{"compound": "YNi6Ge6(10-11) surface", "space_group": "P6/mmm", "system": "11.5 Å film", "method": "HSE06", "calculated energy gap [eV]": 0.00}
{"compound": "K2CuPbN6O12", "space_group": "Fmmm", "system": "neutral N vacancy defect, 44-atom cell", "method": "r2SCAN", "net μ_spin per cell [Bohr magnetons]": 3}
{"compound": "FeCoHfSi2", "space_group": "I-4m2", "system": "Au on the Co site, 1 in 5", "method": "LDA", "remark": "doubtful: it includes the strain energy of another functional's geometry", "substitution energy E_sub [eV]": 1.73}
{"compound": "Pd8Au2Te(100) surface", "space_group": "C2/m", "system": "6.9 Å film", "method": "r2SCAN", "nearest-neighbor distance averaged over all atoms [Å]": 2.692, "vertical distance between the film's topmost and bottommost nuclei [Å]": 5.864, "minimum atomic pair distance r_min [Å]": 2.593}
{"compound": "Ir2Rh3(010) surface", "space_group": "P21/m", "system": "5.7 Å film", "method": "r²SCAN+SOC", "remark": "doubtful", "density of states within about 0.2 eV of the Fermi energy [states/eV per atom]": 1.386}
{"compound": "Zn6S2Se3Te", "space_group": "Cm", "system": "Sb substituting for Se (site 2 of 3), 1 in 9", "method": "MS0", "remark": "doubtful: it includes the strain energy of another functional's geometry", "substitution energy E_sub [eV]": 2.56}
{"compound": "NbW4Mo", "space_group": "C2/m", "system": "(100) surface, 15.5 Å film", "method": "PBEsol", "E_surf [J m-2]": 3.73}
{"compound": "Pb8S4Se3Te", "space_group": "P-1", "system": "neutral Pb vacancy (site 3 of 4), 32-atom cell, from the pure elements", "method": "r2SCAN", "formation enthalpy [eV]": 2.53}
{"compound": "Ca2Ag6Zn", "space_group": "P-3m1", "system": "(10-10) surface, 10.1 Å film", "method": "HSE06", "remark": "doubtful: it includes the strain energy of another functional's geometry", "E_surf [J m-2]": 0.74}
{"compound": "Ga3N2P", "space_group": "P31m", "system": "(10-10) surface, 15.3 Å film", "method": "GAM", "calculated energy gap [eV]": 1.13}
{"compound": "Mn2FeGa", "space_group": "P4/mmm", "system": "neutral Ga vacancy defect, 32-atom cell, from the pure elements", "method": "r2SCAN", "remark": "doubtful: it relaxed to a cell whose proportions differ from the given one's by over 8%", "formation enthalpy [eV]": 2.75}
{"compound": "Sr3Au2Sn4", "space_group": "C2/m", "method": "MACE-MPA-0 (machine-learned potential)", "GH [GPa]": 19.66, "E_Hill [GPa]": 50.67, "ν_VRH": 0.289, "longitudinal sound speed in the polycrystalline material [km s⁻¹]": 3.049, "isotropic aggregate VS [km s⁻¹]": 1.662, "θD from the mean sound velocity [K]": 178.9}
{"compound": "Zn3STe2", "space_group": "C222", "system": "neutral Zn self-interstitial, 24-atom cell", "method": "B3PW91", "calculated largest gap near EF [eV]": 1.230, "calculated gap between the highest occupied and lowest unoccupied levels [eV]": 1.230}
{"compound": "ZrTiNi2Ge2", "space_group": "R3m", "system": "(11-20) surface, 8.1 Å film", "method": "HSE06", "calculated energy gap [eV]": 0.37}
{"compound": "YRhAu2", "space_group": "I4/mmm", "system": "neutral antisite Au on the Rh sublattice, 36-atom cell, from the pure elements", "method": "PBEsol", "formation enthalpy [eV]": -0.48}
{"compound": "scheelite-type SrMoO4", "space_group": "I41/a", "system": "Sc substituting for Mo, 1 in 4", "method": "HSE06", "calculated largest gap near EF [eV]": 2.342, "calculated gap between the highest occupied and lowest unoccupied levels [eV]": 0.957, "net μ_spin per cell [Bohr magnetons]": 3, "max. atomic spin moment ms [Bohr magnetons]": 0.649}
{"compound": "PbFe2HfO6(010) surface", "space_group": "Pmn21", "system": "11.1 Å film", "method": "MS-B86bl", "remark": "not the ground state", "ionization potential (IP) [eV]": 4.92}
{"compound": "wurtzite-derived MgGeN2", "system": "Si on the Ge site, 1 in 8", "method": "HSE06", "substitution energy E_sub [eV]": -2.41}
{"compound": "cubic TiAl3", "system": "Sn on the Al site, 1 in 24", "method": "r2SCAN", "density of states within about 0.4 eV of the Fermi energy [states/eV per atom]": 0.538}
{"compound": "RuPSe(010) surface", "space_group": "P21/c", "system": "5.9 Å film", "method": "sX-LDA", "ionization potential (IP) [eV]": 5.28}
{"compound": "HgZn4S2Te3", "space_group": "R3m", "system": "neutral S vacancy defect (site 1 of 2), 40-atom cell, from the pure elements", "method": "HSE06", "remark": "doubtful: it includes the strain energy of another functional's geometry", "formation enthalpy [eV]": 3.66}
{"compound": "LaIn2BiSe4", "space_group": "P2/m", "method": "r2SCAN", "heat of formation [eV per atom]": -0.98}
{"compound": "Nb4InC2O", "space_group": "P-6m2", "method": "r2SCAN", "density of states within about 0.4 eV of the Fermi energy [states/eV per atom]": 0.423}
{"compound": "Sc4PtCu2Ga", "space_group": "R-3m", "system": "W on the Sc site (14-fold site), 1 in 16", "method": "r²SCAN+SOC", "remark": "doubtful: it includes the strain energy of another functional's geometry", "substitution energy E_sub [eV]": 2.85}
{"compound": "Ca6AgGa5", "space_group": "Cmmm", "system": "neutral Ca vacancy defect (next to 2 Ag and 6 Ga), 36-atom cell, from the pure elements", "method": "r²SCAN+rVV10", "remark": "doubtful", "formation enthalpy [eV]": 2.03}
{"compound": "BaAgInP2", "space_group": "C2/m", "system": "(110) surface, 8.1 Å film", "method": "PBEsol", "calculated energy gap [eV]": 0.80}
{"compound": "V2TiGa2", "space_group": "P4/mbm", "method": "PET-MAD-S 1.6 (machine-learned potential)", "bulk modulus [GPa]": 147}
{"compound": "Fe4Co3Ni", "space_group": "Pmmm", "method": "BEEF-vdW", "density of states within about 0.4 eV of the Fermi energy [states/eV per atom]": 0.954, "DOS spin polarization near EF [%]": -71.51, "max. atomic spin moment ms [Bohr magnetons]": 2.717}
{"compound": "Sc6BSe5", "space_group": "C2/m", "system": "P on the Se site (site 3 of 3), 1 in 15", "method": "PBEsol", "substitution energy E_sub [eV]": 0.35}
{"compound": "Hf4ZrTiS2Se10", "space_group": "P1", "method": "r²SCAN+D3(BJ)", "volume [Å3/atom]": 24.2}
{"compound": "CaMg2Co9", "space_group": "C2/m", "system": "Ag on the Mg site, 1 in 6", "method": "r2SCAN", "substitution energy E_sub [eV]": 0.69}
{"compound": "SrCuGe", "space_group": "I41md", "system": "(110) surface, 6.1 Å film", "method": "r2SCAN", "nearest-neighbor distance averaged over all atoms [Å]": 2.601, "vertical distance between the film's topmost and bottommost nuclei [Å]": 4.598, "minimum atomic pair distance r_min [Å]": 2.310}